crystal, space group, lab value, method, remark, enthalpy of formation [eV/atom]
Ba2CdF6, P-3m1, -, HSE06, -, -3.42
MgTi2Cu3, P4/mmm, -, r2SCAN, -, -0.08
ORa4S3, "C2/m, no. 12", -, HSE06, -, -2.05
Ta-Au-Al compound Ta2AuAl, "P4/mmm, no. 123", -, OFR2, -, -0.19
C2H3AgClN, "P2_1/m, no. 11", -, optB86b-vdW, doubtful: it includes the strain energy of another functional's geometry, -0.06
Hf-Cu-Al compound HfCu4Al, "F-43m, no. 216", -, revTPSS, -, -0.19
HITeTi, "R3m, no. 160", -, PET-OMat-S+D3(BJ) (machine-learned potential), -, -0.73
Ti-Al compound TiAl, "Pmma, no. 51", TiAl (P4/mmm): formation enthalpy -74.5 kJ/mol, LDA, doubtful: it includes the strain energy of another functional's geometry, -0.39